Calculated properties

DFT (r2SCAN) gives tetragonal Ce2PbH2 in I4/mmm, No. 139 an interband imaginary permittivity ε″ at 3 eV of 13 and an interband imaginary permittivity ε″ at 5 eV of 6.0.
r2SCAN shifted to the HSE06 gap gives monoclinic EuHf(PO4)2 in C2/m, No. 12 a static index of refraction (electronic only) of 1.69, a high-frequency dielectric constant ε∞ of 2.85, a n(589 nm) of 1.72, a long-wavelength birefringence of 0.072, a 589 nm birefringence of 0.098 and an Abbe coefficient of 25.
DFT (r2SCAN) predicts that Ac3Ga2RhO9 in P-3m1 has an electron DOS effective mass of 1.4 mₑ, a NC (300 K) of 4.3e+19 cm^-3, a gap to the next-higher conduction band of 1.10 eV, a mh* of 4.1 mₑ, a DOS effective mass m*_DOS (holes) of 12 mₑ and a Nv at 300 K of 1e+21 cm^-3.
DFT (r2SCAN) predicts that orthorhombic YCuHfS4 in Imma, No. 74 has a calculated minimum direct band gap with spin-orbit coupling of 0.27 eV.
DFT (r2SCAN) predicts that Sc3As2P in P-3m1 has a (ρλ)_max (worst transport axis) of 50.1 ×10⁻¹⁶ Ω m².
r2SCAN+rVV10 gives trigonal Cs2SnAs2S6 in P-3m1, No. 164 a S NQCC (absolute value) of 26.4 MHz and a highest S NQR frequency of 15.1 MHz.
DFT (r2SCAN) predicts that Nb3V2Mo3 in Immm has a C11 of 368 GPa, a C12 of 136 GPa, a C13 of 135 GPa, a C22 of 310 GPa, a C23 of 184 GPa and a C33 of 322 GPa.
DFT (r2SCAN) gives rhombohedral BaAg2In in R-3m, No. 166 a total magnetic moment per atom of 0.07 Bohr magnetons per atom.
DFT (r2SCAN) gives SrPb2PtO6 in P21/c a calculated energy band gap of 0.00 eV.
r2SCAN+U+rVV10 gives tetragonal LiTlFeBr4 in I-4, No. 82 a nearest-neighbour bond length d(Fe–Br) of 2.50 Å, a nearest-neighbour bond length d(Li–Br) of 2.50 Å and a nearest-neighbour bond length d(Tl–Br) of 3.29 Å.
hybrid DFT (HSE06) predicts that monoclinic Li4MnSiO6 in C2, No. 5 has a calculated energy band gap of 4.38 eV.
DFT (r2SCAN) gives orthorhombic Y2PdAg3 in Pmm2, No. 25 an occupation n_4d per Y atom of 2.0, an occupied Y 4d band center relative to the Fermi level of -2.20 eV, an occupation n_4d per Pd atom of 9.4, an occupied Pd 4d band center relative to the Fermi level of -2.92 eV, an occupation n_4d per Ag atom of 9.8 and an occupied Ag 4d band center relative to the Fermi level of -5.10 eV.
DFT (r2SCAN) gives hexagonal Ho7Rh3 in P6_3mc, No. 186 an interband imaginary permittivity ε″ at 0.5 eV of 97, an interband imaginary permittivity ε″ at 0.75 eV of 59, an interband imaginary permittivity ε″ at 1 eV of 34, an interband imaginary permittivity ε″ at 1.25 eV of 30, an interband imaginary permittivity ε″ at 1.5 eV of 26 and an interband imaginary permittivity ε″ at 2 eV of 17.
r2SCAN+rVV10 gives tetragonal Hg2SnSe4 in I-4, No. 82 a nearest-neighbour bond length d(Sn–Se) of 2.55 Å and a nearest-neighbour bond length d(Hg–Se) of 2.68 Å.
DFT (r2SCAN) gives La3AgSn2 in Pnma an occupation n_5d per La atom of 2.1, an occupied La 5d band center relative to the Fermi level of -1.69 eV, an occupation n_4f per La atom of 0.1, an occupied La 4f band center relative to the Fermi level of -1.25 eV, an occupation n_4d per Ag atom of 9.7 and an occupied Ag 4d band center relative to the Fermi level of -5.31 eV.
DFT (r2SCAN) predicts that orthorhombic Zr6Zn5In in Immm, No. 71 has a density of states at the Fermi energy of 0.51 per eV per atom.
r2SCAN+rVV10 gives monoclinic Ba2SrSn2As4 in C2/m, No. 12 a CIELAB lightness of 68, a color coordinate a* of 2, a b* value of -1 and a chroma C* of 2.
DFT (r2SCAN) predicts that V2GeC in R3m has a C11 of 321 GPa, a C12 of 124 GPa, a C13 of 149 GPa, a C33 of 322 GPa, a C44 of 149 GPa and a C14 of -19.9 GPa.
r2SCAN+rVV10 predicts that orthorhombic Nd2MoTe3O12 in Pnma, No. 62 has a nearest-neighbour bond length d(Mo–O) of 1.72 Å, a nearest-neighbour bond length d(Te–O) of 1.84 Å and a nearest-neighbour bond length d(Nd–O) of 2.33 Å.
hybrid DFT (HSE06) gives monoclinic EuAgP4O12 in P2_1/c, No. 14 a calculated energy band gap of 2.28 eV.
DFT (r2SCAN) predicts that orthorhombic Sc3Zn9Al2 in Immm, No. 71 has a mean Bader charge on scandium atoms of 1.54 e, a mean Bader charge on zinc atoms of -0.68 e and a mean Bader charge on aluminum atoms of 0.76 e.
hybrid DFT (HSE06) gives rhombohedral Sr2Au9Bi in R-3m, No. 166 a calculated energy band gap of 0.00 eV.
DFT (r2SCAN) gives hexagonal NbNi6Ga in P-6m2, No. 187 a density of states at the Fermi energy of 0.44 per eV per atom.
r2SCAN+rVV10 gives triclinic C20H22Br2I2N8O4S2 in P-1, No. 2 an I NQCC (absolute value) of 2099 MHz, a highest I NQR frequency of 630 MHz, an electric field gradient (EFG) Vzz at bromine nuclei of -8.32 ×10²¹ V/m², an EFG asymmetry (Br) of 0.96, a Br NQCC (absolute value) of 62.1 MHz and a highest Br NQR frequency of 35.5 MHz.